{"formula": "RbBS3", "sg": "P21/c, #14", "xc": "HSE06", "calculated energy band gap [eV]": 3.5}
{"formula": "magnesium platinum oxide MgPt3O8", "sg": "R-3m, #166", "case": "nanosheet, 1L nanosheet", "xc": "LDA", "E_form [eV/atom]": -1.0}
{"formula": "intermetallic ScHfSn", "sg": "P4/nmm, #129", "case": "(100) surface plane, film thickness 10.5 Å", "xc": "r2SCAN", "electron work function [eV]": 3.8}
{"formula": "intermetallic Sr2Zn3InAl4", "sg": "P-4m2, #115", "case": "neutral vacant aluminum site (VAl) (site 2 of 3), 30-site supercell, all Δμ = 0 relative to the elemental phases", "xc": "PBEsol", "E_f [eV]": 1.6}
{"formula": "Ga2Al2N3P", "sg": "Cmm2, #35", "xc": "PBEsol", "unit-cell parameter a [angstrom]": 6.616, "unit-cell parameter b [angstrom]": 6.702, "lattice parameter c [angstrom]": 4.677}
{"formula": "zinc aluminate spinel", "sg": "Fd-3m, #227", "xc": "LAK", "calculated largest Eg near the Fermi energy [eV]": 5.038, "calculated energy of the lowest unoccupied state relative to the highest occupied state [eV]": 5.038}
{"formula": "FeAl3", "sg": "P42/mnm", "xc": "HSE06", "calculated energy band gap [eV]": 0.7}
{"formula": "intermetallic MnCo3Ga4", "sg": "P4/mmm, #123", "xc": "GAM", "remark": "doubtful: the cells may be in different spin or electronic states, so their differences needn't come from the stated change", "density of electronic states g(E) within roughly 0.4 eV on either side of the Fermi level [states/eV per atom]": 0.651, "spin polarisation of the electronic states near the Fermi level [%]": -15.26}
{"formula": "sodium beryllium phosphide NaBeP", "sg": "P63/mmc, #194", "case": "(11-20) surface plane, film thickness 3.7 Å", "xc": "HSE06", "EA [eV]": 1.7}
{"formula": "barium strontium silicide BaSrSi", "sg": "Pnma, #62", "case": "(100) surface plane, film thickness 16.8 Å", "xc": "HISS+SOC", "remark": "doubtful: it includes the strain energy of another functional's geometry", "surface energy [J/m²]": 0.5}
{"formula": "Zn3CdHg6S2Te8", "sg": "Cm", "xc": "HSE06", "remark": "doubtful: it includes the strain energy of another functional's geometry", "mixing energy relative to Cd2Hg3STe4 and Zn2Hg3STe4 in the R3m structure [meV atom⁻¹]": -11.98}
{"formula": "cesium silver vanadium sulfide Cs2AgVS4", "sg": "Fddd, #70", "case": "substitutional tungsten impurity at the vanadium site (W_V), sublattice concentration 1/4", "xc": "TM", "remark": "doubtful: it includes the strain energy of another functional's geometry", "substitution energy [eV]": 1.9}